First-principles data

* Pb5 S1 Se3 Te1 [#44]: HSE06 (remark: doubtful: the cell and its end members may not have kept one structure) E_mix (ref. Pb5SSe4 and Pb5STe4, both Immm) 12.64 meV atom⁻¹
* Pb5STe2Se2 [Imm2]: LDA (remark: doubtful: it includes the strain energy of another functional's geometry) E_mix (ref. Pb5SSe4 and Pb5STe4, both Immm) 17.36 meV atom⁻¹
* Pb5 S1 Se1 Te3 [#44]: BLYP (remark: doubtful: the cell and its end members may not have kept one structure) E_mix (ref. Pb5SSe4 and Pb5STe4, both Immm) 8.287 meV atom⁻¹